First-principles data

When orthorhombic W3NbSe8 in Imm2, #44 (uniaxial [001] strain of -4.5%) is calculated with PBE+D3(BJ) (remark: doubtful), the DOS near EF (about ±0.4 eV) is 0.291 states/eV per atom.
When orthorhombic TiSiTaC3 in C222_1, #20 is calculated with DFT-PBE, the DOS near EF (about ±0.4 eV) is 0.399 states/eV per atom and the energy difference ΔE with respect to the Imm2 ordered configuration is 18.92 meV/atom.
We ran DFT-PBE on tetragonal SnRuSr2O6 in P4/mcc, #124 and found that its DOS near EF (about ±0.4 eV) is 0.322 states/eV per atom, its spin polarization near EF is -57.55 % and its maximum local spin moment is 1.412 Bohr magnetons.
We ran DFT (LDA) on trigonal VTiCrN3 in P-3m1, #164 (in the CrTiNbN3 lattice) and found that its DOS near EF (about ±0.4 eV) is 0.711 states/eV per atom, its spin polarization near EF is 7.73 % and its maximum local spin moment is 1.935 Bohr magnetons.
When trigonal Si2CGe in P3m1, #156 (biaxial ε∥ = -1%, (0001) plane) is calculated with DFT-PBE, the DOS near EF (about ±0.4 eV) is 0.240 states/eV per atom.
When monoclinic NiPt4Mo2Si5 in Pm, #6 (uniaxial [001] strain of +2%, laterally clamped) is calculated with DFT (LDA), the DOS near EF (about ±0.4 eV) is 0.472 states/eV per atom.
When orthorhombic Pt2Si in Pnma, #62 is calculated with DFT (r2SCAN), the DOS near EF (about ±0.4 eV) is 0.151 states/eV per atom.
We ran DFT (LDA) on tetragonal Nb2ZrHfO8 in P-4m2, #115 (biaxial ε∥ = +3%, (001) plane) (remark: doubtful) and found that its DOS near EF (about ±0.4 eV) is 0.496 states/eV per atom.
We ran PBE+D3(BJ) on orthorhombic SnMo3S8 in Pmm2, #25 (biaxial ε∥ = +2.4%, (010) plane) (remark: doubtful: the average over energy may be far from the value at the Fermi level itself, and can even change the other way) and found that its DOS near EF (about ±0.4 eV) is 0.224 states/eV per atom.
We ran DFT (r2SCAN) on hexagonal RuTaCN in P-6, #174 and found that its DOS near EF (about ±0.4 eV) is 0.538 states/eV per atom.
We ran AM05 on Sn6C5Ge in P3m1 (at 4.5 GPa) and found that its DOS near EF (about ±0.4 eV) is 0.183 states/eV per atom.
When orthorhombic ordered Nb0.5Ta0.5N in Imm2, #44 is calculated with DFT-PBEsol, the DOS near EF (about ±0.4 eV) is 0.118 states/eV per atom and the configurational energy relative to the ordered P-6m2 structure containing 25% unlike pairs is 0.466 meV/atom.
When trigonal W3NbS7Se in P3m1, #156 (uniaxial [11-20] strain of -0.8%) is calculated with r2SCAN+D3(BJ), the DOS near EF (about ±0.4 eV) is 0.201 states/eV per atom, the energy difference ΔE with respect to the unstrained lattice is 0.890 meV/atom and the σ (uniaxial, tension positive) is -1.776 GPa.
We ran rev-vdW-DF2 on tetragonal Ni11Ge2Se4 in P4mm, #99 (biaxial ε∥ = +2.4%, (001) plane) and found that its DOS near EF (about ±0.4 eV) is 0.728 states/eV per atom, its energy difference ΔE with respect to the unstrained lattice is 7.836 meV/atom and its mean in-plane normal stress in the tension-positive convention is 3.298 GPa.
We ran DFT-PBE on tetragonal Ni8CoFe2Mn in P4/mmm, #123 and found that its DOS near EF (about ±0.4 eV) is 0.870 states/eV per atom, its spin polarization near EF is -41.58 % and its maximum local spin moment is 3.084 Bohr magnetons.
When orthorhombic Sn in Immm, #71 is calculated with RPBE, the DOS near EF (about ±0.4 eV) is 0.543 states/eV per atom.
When Au in I4/mmm is calculated with DFT-PBE, the DOS near EF (about ±0.4 eV) is 0.307 states/eV per atom, the G_Hill is 18.36 GPa, the Hill Young's modulus EH is 52.77 GPa, the elastic modulus C11 is 162.2 GPa, the elastic modulus C12 is 121.4 GPa and the elastic modulus C13 is 135.4 GPa. Measurements on Au (fcc, Fm-3m) find a shear modulus of 28 GPa (293 K). Measurements on Au (phase not stated) find a Young's modulus of 82.9 GPa (polycrystal, 80 K, coarse-grained, tensile test).
When trigonal Al4Zr8CN3 in P-3m1, #164 (in the Ti8Al4CN3 lattice) is calculated with WC, the DOS near EF (about ±0.4 eV) is 0.449 states/eV per atom.
We ran DFT (LDA) on monoclinic NbTa7C2N2 in Pm, #6 and found that its DOS near EF (about ±0.4 eV) is 0.373 states/eV per atom.
When cubic BaFeO3 in Pm-3m (no spin) is calculated with WC (remark: doubtful), the DOS near EF (about ±0.4 eV) is 1.268 states/eV per atom.
We ran rev-vdW-DF2 on rhombohedral YLaB6C6 in R3m, #160 and found that its DOS near EF (about ±0.4 eV) is 0.190 states/eV per atom.
We ran DFT-PBE on orthorhombic Nb3HfO8 in Cmmm, #65 (uniaxial [100] strain of +0.8%) and found that its DOS near EF (about ±0.4 eV) is 0.535 states/eV per atom.
We ran DFT-PBE on rhombohedral Rh3Te8 in R-3, #148 (uniaxial [1-100] strain of -2.25%, laterally clamped) and found that its DOS near EF (about ±0.4 eV) is 0.336 states/eV per atom.
When hexagonal LiNa5Se6 in P-62m, #189 (P = 6 GPa) is calculated with SCAN (remark: doubtful: the k-mesh, or the interpolation on it, may be too coarse), the DOS near EF (about ±0.4 eV) is 0.245 states/eV per atom.
We ran DFT-PBEsol on tetragonal VTiO4 in P-42_1m, #113 (uniaxial [110] strain of +1.5%) and found that its DOS near EF (about ±0.4 eV) is 0.389 states/eV per atom, its spin polarization near EF is 80.84 %, its maximum local spin moment is 0.783 Bohr magnetons, its energy difference ΔE with respect to the unstrained lattice is 2.499 meV/atom and its σ (uniaxial, tension positive) is 5.410 GPa.
When orthorhombic SbI4 in Imma, #74 is calculated with PBE+D2 (remark: doubtful), the DOS near EF (about ±0.4 eV) is 0.701 states/eV per atom.
We ran DFT-PBEsol on orthorhombic ordered Zr0.25Hf0.75Si in Cmc2_1, #36 and found that its DOS near EF (about ±0.4 eV) is 0.282 states/eV per atom.
When orthorhombic Al3MgB8 in Pmmm, #47 (biaxial ε∥ = +2.4%, (001) plane) is calculated with DFT-PBEsol, the DOS near EF (about ±0.4 eV) is 0.117 states/eV per atom, the energy difference ΔE with respect to the unstrained lattice is 14.33 meV/atom and the mean in-plane normal stress in the tension-positive convention is 10.46 GPa.
When cubic Sn4Cu3O12 in Im-3, #204 is calculated with DFT (r2SCAN), the DOS near EF (about ±0.4 eV) is 0.228 states/eV per atom, the spin polarization near EF is 88.90 % and the maximum local spin moment is 0.227 Bohr magnetons.
When monoclinic VTiNb2O8 in Cm, #8 (uniaxial [010] strain of +1.5%, laterally clamped) is calculated with DFT-PBEsol (remark: doubtful: the average over energy may be far from the value at the Fermi level itself, and can even change the other way), the DOS near EF (about ±0.4 eV) is 0.411 states/eV per atom and the spin polarization near EF is 62.62 %.
We ran DFT (LDA) on trigonal Ga4Li4S3Se5 in P3m1, #156 and found that its DOS near EF (about ±0.4 eV) is 0.328 states/eV per atom.
When orthorhombic Al3TaLaBa3O12 in Amm2, #38 is calculated with DFT-PBEsol, the DOS near EF (about ±0.4 eV) is 0.273 states/eV per atom.